{"formula": "polar orthorhombic (Pca21) ZrO₂ with La on 12.5% of the cation sites and W on 6.25% of the cation sites", "case": "no applied stress, one quasirandom Zr₂₆La₄W₂O₆₄ supercell, single-domain homogeneous reversal by way of the T phase (P4_2/nmc)", "xc": "r2SCAN+rVV10", "remark": "not checked against measurements; the path passes a structure below both polar states; probably an upper bound; the tetragonal structure is distorted", "transition-state energy for polarization switching, relative to the initial polar state [meV per formula unit]": 7.1}
{"formula": "surface step IrF₂* + H* → IrF* + HF* on the (100) face of iridium", "xc": "harmonic transition-state theory on optB88-vdW//rev-vdW-DF2", "remark": "the same calculation in rev-vdW-DF2 missed its lab check on barriers", "base-10 logarithm of the per-site forward rate constant in s⁻¹ at 200 °C and unit coverages": 7.3, "base-10 logarithm of the per-site forward rate constant in s⁻¹ at 300 °C and unit coverages": 8.3, "base-10 logarithm of the per-site forward rate constant in s⁻¹ at 400 °C and unit coverages": 8.9, "log10 of the reverse rate constant in s⁻¹ at 300 °C, per site at unit coverages": 4.9}
{"formula": "Ga-site-doped GaAs (F-43m) with 3.4×10²⁰ Ca atoms per cm³ (1.56% of that sublattice)", "case": "host at its undoped r2SCAN lattice constants, with an ordered array of neutral impurities", "xc": "r²SCAN", "average linear lattice strain if the cell were allowed to relax [%]": 0.251, "linear lattice strain per unit dopant concentration [Å3]": 7.32}
{"formula": "diamond cubic elemental silicon", "sg": "Fd3̄m, #227", "case": "Se_Si–Al_Si, total spin moment of 0 μB in the +1 charge state and 1 μB in the 0 charge state", "xc": "HISS", "remark": "such values missed their lab check", "Franck–Condon shift d_FC in charge state +1, from the geometry of charge state 0 [eV]": 0.05, "Huang–Rhys factor in charge state +1, starting from the geometry of charge state 0": 2.2, "effective phonon energy ħΩ in charge state +1, along the +1/0 configuration coordinate [meV]": 24, "Franck–Condon shift d_FC in charge state 0, from the geometry of charge state +1 [eV]": 0.05, "Huang–Rhys factor in charge state 0, starting from the geometry of charge state +1": 2.0, "effective phonon energy ħΩ in charge state 0, along the +1/0 configuration coordinate [meV]": 22}
{"formula": "θ-aluminum(III) oxide", "case": "Si_Al–Ga_Al, charge 0, spin 1/2, on the Al site with 4 O at a mean 1.77 Å and the Al site with 4 O at a mean 1.77 Å, about C1 symmetry, nucleus: O with 1 Si at 1.68 Å and 2 Al at 1.90 to 1.95 Å, 1.68 Å from the atom with the most spin", "xc": "HSE", "remark": "this charge is never the stable one", "¹⁷O A_iso [MHz]": -88.9, "A_dip(¹⁷O) (A∥ = A_iso + 2A_dip) [MHz]": -7.10, "net unpaired spin inside the atomic Voronoi polyhedron [electrons]": 0.061, "net s-electron spin within the atom's projector augmented-wave sphere [electrons]": 0.009, "p-orbital spin population in the atom's PAW sphere [electrons]": 0.030}
{"formula": "α-quartz SiO2(0001) with 9.7 F per nm²", "case": "etch step (*O)SiF3 + *Si-F → *O-*Si + SiF4(g) (SiF4 leaving, with a neighbour's F; once the site has reacted with 1 HF), 1.44 nm² cell", "xc": "transition-state theory on RPBE//r2SCAN+rVV10", "remark": "r2SCAN+rVV10 missed its lab check on barriers", "decadic logarithm of the rate coefficient in s⁻¹ for passage over the barrier at 25 °C": -38.6, "decadic logarithm of the rate coefficient in s⁻¹ for passage over the barrier at 250 °C": -17.1, "decadic logarithm of the rate coefficient in s⁻¹ for passage over the barrier at 600 °C": -5.6}
{"formula": "(Lu, Ta) co-doped rutile TiO₂ with 1 Lu and 1 Ta on Ti sites in 16 formula units", "case": "lowest-energy config. found, stress = 0, SG Cm", "xc": "r2SCAN+rVV10", "remark": "not checked against measurements; the rutile cell can't hold a distortion that may lower it; 4f levels left out", "computed E_gap [eV]": 2.19}
{"formula": "Zn₂SiO₄ with an amorphous structure", "case": "reaction Si-O + NH3 → Si-NH2 + H-O of one molecule with one Si-O bond, lowest value found among bonds of this type", "xc": "r2SCAN+rVV10", "remark": "this method missed its lab check on reaction energies; a learned potential made the glass; the search is unsure in glasses with a metal", "reaction energy relative to the gas-phase molecule and the pristine glass (negative = exothermic) [eV]": -0.41}
{"formula": "cassiterite (tin(IV) oxide)", "case": "V_Sn–Ta_Sn, charge -2, spin 1/2, about C1 symmetry, nucleus: O with 3 Sn at 2.07 to 2.08 Å, 2.63 Å from the atom with the most spin", "xc": "PBEsol on HSE06 geometries", "¹⁷O A_iso [MHz]": -8.18, "A_dip(¹⁷O) (A∥ = A_iso + 2A_dip) [MHz]": -16.9, "oxygen-17 quadrupole coupling constant (QCC) [MHz]": 4.99, "net unpaired spin inside the atomic Voronoi polyhedron [electrons]": 0.104}
{"formula": "Si on a Hf site at the (110) twin boundary of monoclinic HfO₂", "case": "substituting on the most open Hf site, charge 0, one solute atom per 1.15 nm²", "xc": "r²SCAN", "remark": "not checked against measurements", "segregation energy E_seg (zero: solute substituting in bulk HfO₂, negative: bound) [eV]": -1.21}
{"formula": "beta-gallium sesquioxide", "sg": "C2/m, #12", "case": "Oᵢ, net magnetization 0 μB (q = 0), 1 μB (q = -1), metastable geometry for q = 0", "xc": "HSE", "remark": "one charge is never the lowest (negative U); such energies were too low in their lab check", "vertical excitation energy from the defect level to the CBM, initial charge state -1 [eV]": 3.47}
{"formula": "c-boron nitride", "case": "Crᵢ, defect conc. 1E20/cm³, charge 0", "xc": "PBEsol (partly with r2SCAN force constants) + T-matrix and Boltzmann transport", "remark": "the same calculation in r2SCAN missed its lab check; from a small supercell, whose images affect the defect strongly; rough, as a distortion around the defect is nearly unstable", "mean phonon-defect scattering rate τ⁻¹ at a frequency of 3 THz [ns⁻¹]": 450, "mean phonon-defect scattering rate τ⁻¹ at a frequency of 4 THz [ns⁻¹]": 190, "mean phonon-defect scattering rate τ⁻¹ at a frequency of 6 THz [ns⁻¹]": 77, "mean phonon-defect scattering rate τ⁻¹ at a frequency of 8 THz [ns⁻¹]": 300, "mean phonon-defect scattering rate τ⁻¹ at a frequency of 12 THz [ns⁻¹]": 250, "mean phonon-defect scattering rate τ⁻¹ at a frequency of 16 THz [ns⁻¹]": 230}
{"formula": "gas-phase dissociative ionization e⁻ + TiCl3(dmp) → TiCl2(dmp) + Cl⁺ + 2 e⁻", "case": "dmp: 3-dimethylaminopropyl", "xc": "ωB97M-V//ωB97X-D3(BJ)", "remark": "not checked against measurements", "0 K thermochemical threshold energy [eV]": 16.42}
{"formula": "aqueous conversion of [MoO2(C7H4O3)(OH)(H2O)]⁻ (distorted octahedral, singlet, ligand bound by 1 carboxyl O and 1 phenolic O) to [MoO3(C7H5O3)]⁻ (tetrahedral, singlet, ligand bound by 1 carboxyl O, protonated at phenolic O)", "case": "balanced by liquid water; ligand, in any protonation state: salicylate", "xc": "LC-ωPBE-D3(BJ)/SMD//B3LYP-D4 with no outer waters", "remark": "not checked against measurements", "change in standard Gibbs free energy at 25 °C [kJ mol⁻¹]": -6.6}
{"formula": "elementary step *SiCl₂I₂ → *SiClI₂ + *Cl over Sc/Si-terminated ScSi(010) (lattice parameters ordered c < a < b)", "xc": "r2SCAN+rVV10//rev-vdW-DF2", "remark": "the same calculation in rev-vdW-DF2 missed its lab check; a lower path, on which other bonds change too, may exist; it probably has a faster way to split; only an estimate, as no saddle converged; a reactant or product has no intact minimum", "energy of the activated complex relative to the reactant in the gas phase [eV]": -0.63}
{"formula": "tantalum incorporated substitutionally at one lattice site 5.2 Å into ferromagnetic nickel from its (100) surface", "xc": "RPBE on rescaled rev-vdW-DF2 geometries", "remark": "the same calculation in rev-vdW-DF2 missed its lab check on pure metals", "formation energy of substitutional Ta on the Ni site, referenced to solid Ta and ferromagnetic solid Ni [eV]": -0.91}
{"formula": "amorphous SiO2 on monolayer MoS2", "case": "O dangling bond (backed by one Si) (charge -1; 1.5 Å into the amorphous SiO2 from the interface; nearest its centre are O at 0.0 Å, H at 1.4 Å and Si at 1.6 Å) in a stack", "xc": "PBEsol on HSE06+D3(BJ) geometries", "remark": "atoms' shifts narrowly missed their lab check; one small model of the interface", "defect-induced initial-state O 1s core-level shift for one atom 0.0 Å from the defect center [eV]": -3.69, "defect-induced initial-state Si 2p core-level shift for one atom 1.6 Å from the defect center [eV]": -2.03, "defect-induced initial-state O 1s core-level shift for one atom 2.5 Å from the defect center [eV]": -1.78, "defect-induced O 1s core-level binding energy shift (initial-state approximation, single atom at 2.7 Å from the defect centre, lower-valued of 2 groups there) [eV]": -1.38, "mean initial-state O 1s core-level shift (CLS) in binding energy due to the defect for 2 atoms at 2.7 Å from its centre (higher in value of 2 inequivalent sets there) [eV]": -1.23, "defect-induced initial-state S 2p core-level shift for one atom 3.3 Å from the defect center [eV]": -0.40}
{"formula": "elementary step (CH₃)₂NNH₂* → CH₃N(CH₂)NH₂* + H* on CO-covered Rh(111) with 9.9 preadsorbed CO per nm²", "case": "simulation cell of 1.01 nm² in the surface plane", "xc": "harmonic transition-state theory on rev-vdW-DF2", "remark": "this method missed its lab check on clean surfaces' barriers; the layer rearranges into a higher form than its reference, and a lower one may exist; any barrier to entering the layer is left out; may be too fast, as any rise to the separated fragments isn't counted", "log10(reaction probability per collision from the gas) at 300 °C, site blocking by the layer ignored": 0.0}
{"formula": "a-In–Ga–Zn–O with cation ratio In:Ga:Zn = 2:1:3", "case": "Ga atom (bonded to 4 O; 3.30 Å from the defect) at interstitial H (charge -1; as a hydroxyl; nearest metals In at 2.5 Å, In at 2.5 Å, Zn at 2.9 Å, In at 2.9 Å and Zn at 3.0 Å)", "xc": "LAK on r2SCAN geometries", "remark": "such values missed their lab check; a learned potential made the glass; metals trap two of the electrons, and in HSE06 such forms are almost never as stable as charge +1; includes a lasting rearrangement of the glass; the sign means little, as η is near 1", "⁷¹Ga NMR quadrupolar coupling parameter C_Q [MHz]": -12.8}
{"formula": "amorphous In-Ga-Zn oxide (In:Ga:Zn = 3:2:1)", "case": "O atom (bonded to 2 Ga and 2 Zn; 2.31 Å from the defect) at an O vacancy (charge +2; the missing O was bonded to 2 In, 1 Ga and 1 Zn; nearest metals In at 2.3 Å, In at 2.3 Å, Ga at 2.3 Å, Zn at 2.4 Å and Ga at 3.6 Å)", "xc": "LAK on r2SCAN geometries", "remark": "such values missed their lab check; a learned potential made the glass; includes a lasting rearrangement of the glass", "¹⁷O C_Q [MHz]": -1.83}
{"formula": "2H-aluminium nitride", "case": "Zr_Al–Sc_Al, charge 0, spin 1/2, about C1 symmetry, nucleus: Zr with 4 N at 2.04 to 2.12 Å, part of the defect and with the most spin", "xc": "HSE", "remark": "hardly checked against measurements for such a metal; much of the isotropic part may be the PAW potential's error; the isotropic part is numerically unsure by about 3 MHz; the orbital term is left out, and may be large; the isotropic part lacks core polarization", "A(⁹¹Zr) principal value (smallest in magnitude) [MHz]": -3.44, "intermediate-magnitude principal value of the ⁹¹Zr hyperfine tensor [MHz]": -17.7, "⁹¹Zr principal hyperfine coupling constant of largest magnitude [MHz]": -89.8}
{"formula": "ZrSiO4", "sg": "I41/amd", "case": "Fe migration by the interstitial mechanism, path: the lowest for long-range travel along one line, charge +3", "xc": "HSE", "remark": "not checked against measurements", "barrier height for migration [eV]": 0.37, "migration volume (positive if pressure raises the barrier) [Å3]": 1.1}
{"formula": "bixbyite yttrium sesquioxide", "case": "Hᵢ–Zr_Y, charge -1, spin 1/2, on the Y site with 6 O at a mean 2.28 Å, about C1 symmetry, nucleus: Zr with 6 O at 2.15 to 2.26 Å, part of the defect and with the most spin", "xc": "HSE", "remark": "hardly checked against measurements for such a metal; the orbital term is left out, and may be large; the isotropic part lacks core polarization", "⁹¹Zr dipolar hyperfine term T (A∥ = a_iso + 2T) [MHz]": -9.94}
{"formula": "intermediate no. 3 in the aqueous HF reaction that cleaves the Si-O bond of Si(OH)F₂-OSiH₃, a SiO₂ cluster model", "case": "1 further explicit water, etchant at 1 mol/L, associative path; at this point: adduct", "xc": "B3LYP-D4/C-PCM", "Si(central)–O(leaving) bond length [Å]": 1.876}
{"formula": "Hf₀.₅Zr₀.₅O₂, antipolar o-phase (Pbca), Si on 6.25% of cation sites, 1.56% of O sites vacant and uncompensated", "case": "unstressed, disorder represented by a single Hf₁₅Zr₁₅Si₂O₆₃ quasirandom cell", "xc": "GGA-PBEsol", "remark": "not checked against measurements", "energy difference from the polar Pca2_1 phase, E − E(Pca2_1) [meV per formula unit]": 22.2}
{"formula": "bare Si0.5Ge0.5(100), with buckled dimers (p(2×2))", "case": "Si atom (bonded to H and 3 C) of intact adsorbed SiHMe3, coverage 0.82 per nm²", "xc": "r2SCAN ΔSCF on r2SCAN+rVV10 geometries", "remark": "not checked against measurements; one random arrangement of the alloy", "initial-state part of the Si 2p3/2 shift (relative to Si bonded to H and 3 C in gaseous SiHMe3) [eV]": 2.04}
{"formula": "a-InGaO (In:Ga = 1:1)", "case": "O atom (bonded to 2 In and 1 Ga; 2.78 Å from the defect) at an O vacancy (charge 0; the missing O was bonded to 3 In and 1 Ga; nearest metals Ga at 1.6 Å, In at 2.1 Å, In at 2.3 Å, In at 2.6 Å and In at 3.2 Å)", "xc": "LAK on r2SCAN geometries", "remark": "such values missed their lab check; a learned potential made the glass", "¹⁷O C_Q [MHz]": 5.03}
{"formula": "cubic hafnium(III) nitride (HfN)", "sg": "Fm3̄m, #225", "case": "isolated 1.69 nm thick (111) slab, 13 atomic planes, top and bottom surfaces terminated by hafnium", "xc": "PBEsol on rescaled r2SCAN geometries", "remark": "functionals differ widely on its moments", "DOS at E_F [states/(eV atom)]": 0.505}
{"formula": "4H-carborundum", "sg": "P6₃mc, #186", "case": "Fᵢ–Al_Si, 4H polytype, charge -1, spin 1/2, on the hexagonal site of Si, about C1 symmetry, nucleus: Al with 1 F at 1.77 Å and 3 C at 1.94 to 1.99 Å, part of the defect, 2.44 Å from the atom with the most spin", "xc": "r2SCAN on HSE06 geometries", "remark": "this charge is never the stable one", "aluminum-27 nuclear quadrupole coupling eQV_zz/h [MHz]": 20.7, "net unpaired spin inside the atomic Voronoi polyhedron [electrons]": 0.044}
{"formula": "MoI₄ + SiI₃ → MoI₃ + SiI₄ reaction with all species adsorbed on Si-terminated Mo₅Si₃(110)", "xc": "harmonic transition-state theory on r2SCAN+rVV10//rev-vdW-DF2", "remark": "the same calculation in rev-vdW-DF2 missed its lab check on barriers; close to its periodic image, so may depend on the cell's size; the saddle is only one stage's, and another may be higher; a much lower path may exist; DFT didn't follow the whole path", "base-10 logarithm of the per-site forward rate constant in s⁻¹ at 200 °C and unit coverages": -11.1, "base-10 logarithm of the per-site forward rate constant in s⁻¹ at 300 °C and unit coverages": -6.9, "base-10 logarithm of the per-site forward rate constant in s⁻¹ at 400 °C and unit coverages": -3.9}
{"formula": "cubic Zn₇MgSe₈", "sg": "F4̄3m, #216", "case": "Nb_Mg, chemically ordered alloy", "xc": "r2SCAN with HSE06 band edges", "remark": "a further charge may be stable", "lowest stable net charge [e]": 0.00}
{"formula": "argutite (germanium(IV) oxide)", "case": "Ag_Ge, charge 0, spin 1/2, about D2h symmetry, nucleus: Ge with 6 O at 1.86 to 1.92 Å, 2.92 Å from the atom with the most spin, mean of 2 alike", "xc": "r2SCAN on HSE06 geometries", "remark": "the isotropic part lacks core polarization", "isotropic ⁷³Ge hyperfine constant [MHz]": 2.24, "⁷³Ge axial hyperfine parameter b (defined by A∥ = a + 2b) [MHz]": -0.06}